## F6GaNb (Fm-3m, no. 225)
N12 results
hole conductivity effective mass (directional harmonic mean): 1.079 mₑ

## Be2Se4TeZn3 (Imm2, no. 44)
DFT-PBEsol results
remark: doubtful
hole conductivity effective mass (directional harmonic mean): 0.310 mₑ

## HgMgO2 (R-3m, no. 166)
TASK results
hole conductivity effective mass (directional harmonic mean): 1.420 mₑ

## BaAgSi2P3 (P21/m)
TASK results
hole conductivity effective mass (directional harmonic mean): 0.509 mₑ

## AsMgPSi (I2_12_12_1, no. 24)
GLLB-SC results
hole conductivity effective mass (directional harmonic mean): 0.353 mₑ

## CdO4Sc2 (R3m, no. 160)
DFT-r2SCAN results
remark: doubtful: two programs disagree under PBEsol
hole conductivity effective mass (directional harmonic mean): 1.658 mₑ

## I4InK2Tl (P2/m, no. 10)
r2SCAN+rVV10 results
hole conductivity effective mass (directional harmonic mean): 1.182 mₑ

## BeCN2 (I-4m2)
DFT-r2SCAN results
remark: doubtful
hole conductivity effective mass (directional harmonic mean): 0.759 mₑ

## Br4LiRu (I-4, no. 82)
DFT-PBEsol results
remark: doubtful
hole conductivity effective mass (directional harmonic mean): 1.973 mₑ

## C3N6Y2 (C2/m, no. 12)
DFT-r2SCAN results
remark: doubtful
hole conductivity effective mass (directional harmonic mean): 1.569 mₑ

## In3NbS4 (I-43m, no. 217)
MGGAC results
remark: doubtful
hole conductivity effective mass (directional harmonic mean): 2.064 mₑ

## HgTe5Zn4 (R3m, no. 160)
BEEF-vdW results
remark: doubtful: the gap is so narrow that the bands may be inverted
hole conductivity effective mass (directional harmonic mean): 0.107 mₑ

## BeHgTe3Zn (P3m1, no. 156)
DFT-PBEsol results
hole conductivity effective mass (directional harmonic mean): 0.168 mₑ
shear modulus (VRH average): 22.12 GPa
E_Hill: 57.67 GPa
C11: 77.22 GPa
C12: 31.45 GPa

## Sr4SeTe2S (Cmmm)
HISS+SOC results
hole conductivity effective mass (directional harmonic mean): 0.370 mₑ
shear modulus (VRH average): 26.52 GPa
E_Hill: 65.37 GPa
maximum zone-centre vibrational frequency of the computational cell: 177.8 cm⁻¹
E_mix (ref. Sr4SeTe3 and Sr4SeS3, both Cmmm): 60.59 meV/atom
Hill-averaged Poisson ratio: 0.232

## HfO6Pd2 (P-31m, no. 162)
AM05+U results
hole conductivity effective mass (directional harmonic mean): 1.442 mₑ

## Li2TlAlSe4 (I-4)
DFT-PBEsol results
hole conductivity effective mass (directional harmonic mean): 0.481 mₑ
shear modulus (VRH average): 13.97 GPa
E_Hill: 36.90 GPa
C11: 44.88 GPa
C12: 25.49 GPa

## ClIO2Y2 (P4mm, no. 99)
mBEEF results
hole conductivity effective mass (directional harmonic mean): 0.781 mₑ

## O8PdSrV2 (P-3, no. 147)
AM05 results
hole conductivity effective mass (directional harmonic mean): 3.114 mₑ

## Ba2MgSe2I2 (I4/mmm)
TASK results
hole conductivity effective mass (directional harmonic mean): 0.705 mₑ

## SrPdH2 (R-3m)
DFT-PBEsol results
hole conductivity effective mass (directional harmonic mean): 0.296 mₑ
shear modulus (VRH average): 11.92 GPa
E_Hill: 32.49 GPa
C11: 64.68 GPa
C12: 29.85 GPa

## Y2ScInN4 (Cmmm)
DFT-PBEsol results
hole conductivity effective mass (directional harmonic mean): 0.367 mₑ
shear modulus (VRH average): 116.5 GPa
E_Hill: 286.6 GPa
Hill-averaged Poisson ratio: 0.230
longitudinal sound velocity v_l (polycrystalline): 7.322 km/s

## Hf2LiN3 (P-3m1, no. 164)
mBEEF results
remark: doubtful
hole conductivity effective mass (directional harmonic mean): 0.775 mₑ

## In2Sb2S3Se3 (R3m)
TM results
hole conductivity effective mass (directional harmonic mean): 0.873 mₑ

## LuMgNO (P4/mmm, no. 123)
DFT-r2SCAN results
hole conductivity effective mass (directional harmonic mean): 0.304 mₑ
shear modulus (VRH average): 134.3 GPa
E_Hill: 320.0 GPa
C11: 336.9 GPa
C12: 64.17 GPa

## GeS2Se6Sn3 (Pm, no. 6)
r2SCAN+D3(BJ) results
remark: doubtful
hole conductivity effective mass (directional harmonic mean): 0.497 mₑ

## Al4As3PSi4 (Cm, no. 8)
DFT-r2SCAN results
hole conductivity effective mass (directional harmonic mean): 0.261 mₑ
maximum zone-centre vibrational frequency of the computational cell: 480.5 cm⁻¹
E_mix (ref. AlSiP and AlSiAs, both P3m1): 0.571 meV/atom

## SnSiSe4 (I-4)
DFT-PBEsol results
remark: doubtful
hole conductivity effective mass (directional harmonic mean): 0.550 mₑ

## Mg5Se2Te4Zn (P3m1, no. 156)
vdW-DF-C09 results
hole conductivity effective mass (directional harmonic mean): 0.428 mₑ

## AsFSe5 (P1, no. 1)
rVV10 results
hole conductivity effective mass (directional harmonic mean): 0.674 mₑ
shear modulus (VRH average): 8.30 GPa
E_Hill: 21.52 GPa
maximum zone-centre vibrational frequency of the computational cell: 434.2 cm⁻¹
Hill-averaged Poisson ratio: 0.296

## SnTe4Zn2 (I-4, no. 82)
r2SCAN+D3(BJ) results
hole conductivity effective mass (directional harmonic mean): 0.217 mₑ

## HfIn3Sc3Se8 (R-3m, no. 166)
DFT-r2SCAN results
remark: doubtful: the gap is so narrow that the bands may be inverted
hole conductivity effective mass (directional harmonic mean): 0.219 mₑ

## Cu2Ga2Se3S (C2)
DFT-PBEsol results
hole conductivity effective mass (directional harmonic mean): 0.144 mₑ
shear modulus (VRH average): 32.54 GPa
E_Hill: 85.25 GPa
maximum zone-centre vibrational frequency of the computational cell: 322.2 cm⁻¹
E_mix (ref. CuGaSe2 and CuGaS2, both I-42d): 3.433 meV/atom
Hill-averaged Poisson ratio: 0.310